Task: estimate the r2SCAN result for Cu3Ti-type Cu₃Sn ((010) in-plane biaxial strain of -2.4%).
Answer: maximum distance from Sn to its first-shell neighbors 2.829 Å and strain component in the direction normal to (010) 3.096 %